Simulation summary

crystal  space group  system  method  remark  result
gas-phase ligand exchange Ru(EtCp)2 + AlCl3 → Ru(EtCp)Cl + Al(EtCp)Cl2  -  -  PBE0-D3(BJ)//ωB97X-D3(BJ)  not checked against measurements  enthalpy change from reactants to products at 298 K 230.4 kJ mol⁻¹
gaseous ZrCp(NH2)  -  name: amido(cyclopentadienyl)zirconium  binary-encounter-Bethe (BEB) theory on Hartree-Fock orbitals with an ωB97M-V threshold  not checked against measurements; Hartree-Fock's electronic state may differ from DFT's  Maxwell-averaged electron ionisation rate coefficient ⟨σv⟩ at T_e = 2 eV 2.5e-15 m³/s; Maxwell-averaged electron ionisation rate coefficient ⟨σv⟩ at T_e = 3 eV 1.1e-14 m³/s; Maxwell-averaged electron ionisation rate coefficient ⟨σv⟩ at T_e = 5 eV 4.4e-14 m³/s; Maxwell-averaged electron ionisation rate coefficient ⟨σv⟩ at T_e = 10 eV 1.7e-13 m³/s
charge-compensated Y-doped tetragonal Hf0.5Zr0.5O2 (P42/nmc) with Y on 6.25% of cation sites and vacancies on 1.56% of O sites  -  in-plane lattice fixed to the polar phase's (111) plane at +1% biaxial strain, most stable orientation of this phase, one Hf15Zr15Y2O63 special quasirandom structure  r2SCAN  not checked against measurements; the tetragonal cell is distorted, and is tetragonal only on average  shortest axis of the pseudocubic unit cell 5.103 Å; intermediate axis length of the pseudocubic unit cell 5.118 Å; length of the longest pseudocubic cell edge 5.221 Å
amorphous Ga-Zn oxide (Ga:Zn = 1:5)  -  O atom (bonded to 1 Ga and 3 Zn at 1.91 to 2.12 Å), defect-free, quenched sample 2  r2SCAN with semicore states  such values missed their lab check; a learned potential made the glass  NQCC C_Q for ¹⁷O 2.39 MHz
amorphous phase of SiO2  -  reaction Si-O + H2 → Si-H + H-O of one molecule with one Si-O bond, at a typical Si–O–Si linkage of 139°, breaking bond 1.62 Å, target Si bonded to 4 O, leaving O to 2 Si  rev-vdW-DF2 on r2SCAN+rVV10 geometries  the same calculation in r2SCAN+rVV10 missed its lab check on reaction energies; a learned potential made the glass  reaction energy ΔE referenced to the isolated molecule and the bare glass, negative if favorable 1.46 eV
amorphous HfF4  -  reaction HfI* + 3 F* → Hf vacancy + HfF3I(g) at a top Hf atom (originally bonded to 6 F), 1.39 nm² cell  r2SCAN+rVV10  not checked against measurements; one site of one small amorphous model  E_des of the etch product 3.01 eV
wurtzite Al0.75Sc0.25N with Mg on 4.17% of the cation sites and O on 4.17% of the anion sites  -  stress-free, one quasi-random Al34Sc12Mg2N46O2 cell, uniform polarization reversal through the layered hexagonal structure  r2SCAN+rVV10  -  transition-state volume per cation 21.49 Å³; axial ratio c/a of the saddle-point configuration 1.291; theoretical E_gap (at the transition state) 2.24 eV
Al3Ni  Pnma  (010) top surface, current along [001], single crystal with fully diffuse surfaces  r2SCAN + a Boltzmann size-effect model  not checked against measurements; its bulk resistivity comes from a calculation that missed its lab check  resistivity at 295 K for a film thickness of 5 nm 24.7 uOhm cm; resistivity at 295 K for a film thickness of 10 nm 20.4 uOhm cm; resistivity at 295 K for a film thickness of 20 nm 17.8 uOhm cm
P + Ti system (two neutral atoms in free space)  -  lowest-energy electronic solution found, vs. two non-interacting atoms  scalar-relativistic Hartree-Fock  not checked against measurements  interaction energy ΔE_int at 1.6 Å 6.714 eV; interaction energy ΔE_int at 1.8 Å 3.007 eV; interaction energy ΔE_int at 2 Å 1.085 eV
NHNH adsorbed on W(110)  -  -  rev-vdW-DF2  -  adsorption-induced change in zero-point energy 0.06 eV; net charge of the adsorbed species by Bader analysis -1.02 e; change in work function due to adsorption of one adsorbate per 1.14 nm² -0.60 eV; wavenumber of the stiffest harmonic adsorbate mode 3351 1/cm
dicobalt hexacarbonyl tert-butylacetylene adsorbed on fluorinated monoclinic HfO2(-111), with 18.3 F per nm²  -  non-dissociative adsorption, θ = 0.76 nm⁻²  r2SCAN+rVV10  the surface is metastable, as it has a lower form; a bond of the surface opens  minimum O-Hf distance between adsorbate O and surface Hf 2.42 Å; maximum adsorption-induced Co–C bond length change -0.059 Å; maximum adsorption-induced C–O bond length change 0.025 Å
cubic In3AlAs4  P-43m, No. 215  Mo_In, alloy with ordered site occupancies  r2SCAN+rVV10  -  Bader charge of the Mo atom in charge state +1 0.96 e
Ga  Cmcm  r2SCAN structure, axes a < c < b  r2SCAN with spin–orbit coupling  the lattice has imaginary phonons at 295 K in one or more functionals  average Fermi velocity 16.6 ×10⁵ m/s
uncovered (110) face of molybdenum  -  N atom (bonded to C and N, and to Mo of the surface) of intact adsorbed 1,2,4-triazole, areal coverage of 0.89 per square nanometer  r2SCAN ΔSCF on r2SCAN+rVV10 geometries  its lab check passed, but had no case like this  N 1s XPS peak position on a Fermi-referenced binding-energy scale calibrated with one measured line 398.71 eV
the gas-phase dissociative electron attachment e⁻ + ZrHCl → ZrH⁻ + Cl  -  -  CCSD(T)//ωB97X-D3(BJ)  not checked against measurements  thermodynamic threshold energy at 0 K 4.36 eV
ligand-exchange pathway from Rh(CH2CHCH2)(CO)2 + Si2H6 to RhH(CO)2 + CH2CHCH2SiH2SiH3 in the gas phase  -  -  ωB97M-V//ωB97X-D3(BJ)  not checked against measurements; a lower saddle may exist  enthalpy of the singlet transition state for step 2 of 2 relative to the separated reactants at 298 K 47.0 kJ mol⁻¹
a-ZrO2/a-Al2O3 stack  -  O vacancy (charge 0; 3.1 Å into the amorphous ZrO2 from the interface; nearest its centre are Zr at 2.4 Å, O at 2.5 Å and Zr at 2.5 Å) in a stack  PBEsol on HSE06 geometries  atoms' shifts narrowly missed their lab check; one small model of the interface; includes a wider rearrangement of the stack  initial-state contribution to the defect-induced O 1s binding-energy shift ΔE_B of an individual atom 3.0 Å from the defect center (algebraically higher of 2 distinct shifts at that distance) -0.05 eV; initial-state O 1s BE shift due to the defect for the atom with the lower of 2 distinct values 3.2 Å from its center -0.33 eV; initial-state contribution to the defect-induced O 1s binding-energy shift ΔE_B of an individual atom 3.2 Å from the defect center (algebraically higher of 2 distinct shifts at that distance) -0.19 eV; initial-state O 1s BE shift due to the defect for the atom with the lower of 2 distinct values 3.3 Å from its center -0.04 eV; initial-state contribution to the defect-induced O 1s binding-energy shift ΔE_B of an individual atom 3.3 Å from the defect center (algebraically higher of 2 distinct shifts at that distance) 0.07 eV; defect-induced O 1s BE shift in the initial-state approximation (one atom, 3.5 Å from the defect center) -0.07 eV
the reaction CCHCCHC* → CCHC* + CHC* on Si-terminated TiSi(210) (axes b < c < a)  -  -  rev-vdW-DF2  not checked against measurements  surface reaction energy ΔE, each adsorbate in its own cell 0.41 eV
gaseous AlCl2(SMe)  -  name: dichloro(methanethiolato)aluminium  PBE0-D3(BJ)//ωB97X-D3(BJ)  not checked against measurements  vertical ionization potential 9.66 eV; adiabatic ionization potential 9.23 eV; adiabatic EA 1.15 eV; E(neutral) − E(anion) at the anion's equilibrium geometry 2.28 eV
tetragonal Ba2Bi  I4/mmm, No. 139  cell and coordinates from the r²SCAN meta-GGA  LAK  without dispersion, so weakly bound layers or chains may lie too far apart  average Fermi velocity 3.88 ×10⁵ m/s
amorphous 1:2:1 indium-gallium-zinc oxide  -  metal with a share of the trapped electrons at an O vacancy (charge 0)  HSE06 on r2SCAN geometries  such values missed their lab check, which had only other elements; a learned potential made the glass; some sites include a lasting rearrangement of the glass  mean abs(C_Q) of ¹¹⁵In over 11 sites where the atom is In 307 MHz; min. absolute ¹¹⁵In QCC (C_Q, 11 In sites) 164 MHz; largest absolute ¹¹⁵In quadrupole coupling constant C_Q among 11 sites where the atom is In 407 MHz; SD (1σ) of abs(C_Q) for ¹¹⁵In over 11 In sites 82 MHz; mean magnitude of the ¹¹⁵In quadrupolar coupling constant C_Q over the 7 sites coordinated by 4 O 330 MHz; mean magnitude of the ¹¹⁵In quadrupolar coupling constant C_Q over the 3 sites coordinated by 5 O 221 MHz
3R-molybdenum(IV) sulfide  -  Ga_Mo, μ_i = μ_i(pure element) for every species  rev-vdW-DF2 with HSE06 band edges  not checked against measurements  defect formation energy with E_F halfway between the VBM and CBM 4.47 eV; thermodynamically stable charge state at E_F = E_VBM + E_g/2 -1 e
aluminum nitride (AlN)  -  Ga_Al–H_i center, charge +1, Cs symmetry, local vibrational mode: the only one, mainly a stretch of N-H  HSE06 at r2SCAN's lattice  the structure may be metastable in r2SCAN  harmonic wavenumber ν̃ 3654 1/cm
clean TiN(100)  -  reaction Ru(EtCp)(dmpd) → Ru(dmpd)* + EtCp* (Ru(EtCp)(dmpd) = (2,4-dimethylpentadienyl)(ethylcyclopentadienyl)ruthenium) at a full inhibitor layer of butanal (bound by butanal → C4H7O* + ½ H2; 5.6 per nm²), less one molecule per cell,, supercell area of 1.78 nm²  rev-vdW-DF2//r2SCAN+rVV10  not checked against measurements; a structure isn't fully relaxed; a surface atom is drawn up, over an unknown barrier; from a constrained structure, not a true saddle; its electronic state is in doubt  transition-state energy relative to the separated reactants 6.49 eV; activation energy E_a referenced to the adsorbed state 7.07 eV; shift of the transition-state energy by the inhibitor, inhibited less uninhibited surface, each at its best site 5.87 eV
In-Ga-O in the amorphous phase (In:Ga at. ratio 1:1)  -  O atom (bonded to 2 In and 2 Ga; 2.99 Å from the defect) at an O vacancy holding one H (charge +1; as H on metal; the missing O was bonded to 2 In and 2 Ga; nearest metals In at 2.2 Å, Ga at 2.4 Å, Ga at 2.4 Å, In at 2.8 Å and Ga at 3.4 Å)  HSE06 on r2SCAN geometries  such values missed their lab check; a learned potential made the glass  NQCC C_Q for ¹⁷O 3.86 MHz
gas-phase reaction AlH(CH3)I → Al(CH3) + HI  -  -  r2SCAN+rVV10//PBE0-D3(BJ)  the same calculation in ωB97M-V missed its lab check  molar enthalpy of reaction at 298 K 279.4 kJ mol⁻¹
reactant complex of the gas-phase reaction Hf(CH3O)3Cp + Si(O)(OSiH3)2 → Hf(OSi(OCH3)(OSiH3)2)(CH3O)2Cp  -  singlet; second reactant: a molecular model of a silanone, which is an Si=O; surface modeled: silica  PW6B95-D3(BJ)//ωB97X-D3(BJ)  not checked against measurements  enthalpy change from the free reactants at 298 K -205.4 kJ mol⁻¹
orthorhombic titanium disilicide (TiSi2)  Fddd, No. 70  P_i, another low site, P takes a site of Si and pushes that atom out, P next to 5 Si and 5 Ti, host Si displaced off the lattice sites, 0.21 Å from the nearest ideal Si site  r2SCAN  not checked against measurements; a lower, broken-up form of the interstitial isn't counted  relative energy (above r2SCAN's most stable site, which has P next to 4 Si and 4 Ti, host Si displaced off the lattice sites; without zero-point energy) 0.04 eV
Cd + Lu system (two neutral atoms in free space)  -  lowest-lying state found, central collision (b = 0), energy in the centre-of-mass frame  scalar-relativistic PBE0  not checked against measurements  minimum approach distance at an energy of 1 eV 2.398 Å; minimum approach distance at an energy of 3 eV 2.154 Å; minimum approach distance at an energy of 10 eV 1.814 Å; minimum approach distance at an energy of 30 eV 1.511 Å; minimum approach distance at an energy of 100 eV 1.207 Å; minimum approach distance at an energy of 300 eV 0.958 Å
reaction Ru(dmbd)(CO)3* → Ru(dmbd)(CO)2* + CO* on Ru(0001) precovered with 7.5 NH per nm²  -  1.59 nm² cell, dmbd: 2,3-dimethylbutadiene  harmonic transition-state theory on rev-vdW-DF2  this method missed its lab check on clean surfaces' barriers; may be too fast, as any rise to the separated fragments isn't counted  log10 of the forward rate constant in s⁻¹ at 200 °C 12.5; log10 of the forward rate constant in s⁻¹ at 300 °C 12.7; log10 of the forward rate constant in s⁻¹ at 400 °C 12.9; log10 γ (reaction probability per gas-phase collision with the surface, no blocking by the layer, 300 °C) 0.0
beta-Si3N4  P63/m  Bi on Si's site, charge -1, atom: Si with 4 N at 1.62 to 1.78 Å, 2.9 Å from the defect  PBEsol ΔSCF on r2SCAN geometries  such values missed their lab check; the frozen core may make Si's shifts 10 to 20% too large  Si 2p core-level shift relative to the perfect crystal -1.44 eV
gas-phase dissociative ionization e⁻ + AuMe(CNMe) → Au(CNMe) + CH3⁺ + 2 e⁻  -  CNMe: methyl isocyanide  ωB97M-V//ωB97X-D3(BJ)  not checked against measurements  thermodynamic threshold energy at 0 K 13.22 eV